ordered Hf₀.₇₅Ti₀.₂₅C (Pm3̄m) by r²SCAN -> shear modulus 191 GPa, Young's modulus 456 GPa
Th₅CSb₃ (P6₃/mcm) by r²SCAN -> shear modulus 51 GPa, Young's modulus 128 GPa
Nb₂MnMg₂O₈ (C2/c) by r²SCAN -> shear modulus 64 GPa, Young's modulus 167 GPa
Ni2NbIn (Fm-3m) by r²SCAN -> shear modulus 58 GPa, Young's modulus 157 GPa